Simulation summary

| compound | space group | system | experiment | theory | remark | specific surface energy [J/m2] |
|---|---|---|---|---|---|---|
| alpha-Ti | P63/mmc | (11-22) surface | Ti (P63/mmc): mean surface energy 1.7 J/m² | r2SCAN meta-GGA | - | 2.3 |
| LiGaSn2Se6 (lithium gallium tin selenide) | Cc | (010) slab | - | r2SCAN meta-GGA | perhaps lowered by a distortion | 0.4 |
| Ba8AuBi5 intermetallic | I-4 | (100) slab | - | r2SCAN+rVV10 | - | 0.6 |
| (102) Ag2CdSiTe4 surface | I-42m | - | - | r2SCAN meta-GGA | - | 0.3 |